crystal; space group; case; functional; remark; computed lowest direct band-gap energy E_dir [eV]; lab value
MgO; Fm-3m; -; GGA-PBEsol; -; 4.405; band gap = 8.0 eV (probably optical gap)
ZrSn2S6; -; sheet, +1% biaxial strain in its plane; GGA-PBEsol; -; 1.206; -
Cs2CuAsI6; Fm-3m, no. 225; -; HSE; -; 1.440; -
Ga7As3PSb3; P1; -; GGA-PBE; doubtful: the gap is so narrow that the bands may be crossed or inverted; 0.043; -
Ba2CaAs2; Cmc2_1, no. 36; +2.4% biaxial strain parallel to (001); HSE06@PBE; -; 1.640; -
SrSn3O4; Cm; on the lattice of CdSn3O4; DFT-LDA; -; 1.004; -
ordered Sn0.5Si0.5O2; P2_1/c, no. 14; cell parameters taken from SnGeO4; PBE0@PBE; -; 3.365; -
PbSiO3; Pm-3m; -; GGA-PBEsol; -; 3.074; -
Sc2InAlN4; P2/m, no. 10; -0.5% biaxial strain parallel to (001); HSE; -; 2.692; -
B5AlN6; R3; -; TPSS; -; 5.657; -
germanium phosphide; -; two-dimensional crystal, biaxial strain ε_∥ = -2.4%; GGA-PBEsol; -; 1.641; -
SiC; R-3m; -1.6% uniaxial strain along [11-20]; HSE06@PBE; -; 2.620; unstrained SiC (3C, F-43m): smallest direct gap = 6.0 eV (298 K)
Al2AsSb; P-4m2; -2% biaxial strain in the (001) plane; GGA-PBE; -; 0.685; -
galena (PbS); Fm-3m; -; revPBE; -; 0.553; smallest direct gap = 0.41 eV (rocksalt, 300 K)
HfSiC2; P3m1; -2% uniaxial strain along [0001]; HSE06@PBE; -; 2.350; -
ZnSiN2; P3m1; -; r2SCAN0; -; 2.834; -
KBiCl4; -; sheet; RPBE+D3; -; 2.975; -
TiHfO4; F-43m; -; HSE03; -; 5.538; -
Sc4AlInN6; C2/m, no. 12; -; GGA-PBE; -; 1.670; -
MgB2TiO6; R-3, no. 148; -; LDA (VWN); -; 2.932; -
ordered CdS0.6Se0.4; R3m, no. 160; +2% biaxial strain parallel to (0001); revTPSS; -; 0.883; -
Ba3HfTi2O9; Cmm2, no. 35; -; B3LYP; -; 4.298; -
Ag2SiTeO6; R3, no. 146; -; HSE06@PBE; -; 2.229; -
La2ScAlO6; P4/mmm, no. 123; -; HSE; -; 4.370; -